Computed values

PBEsol predicts that S substituting for N (next to 1 As) in Mg2AsN3 in Cmc21 (1 in 24) (remark: doubtful: the cell isn't fully relaxed) has a theoretical largest E_g near the Fermi energy of 2.212 eV and a theoretical energy gap between occupied and unoccupied states of 0.000 eV.
SevenNet-0 (machine-learned potential) predicts that Rh2AgZn3 in No. 123 (remark: without LO-TO splitting) has a highest phonon wavenumber at q = 0 (without LO–TO splitting) of 190 1/cm.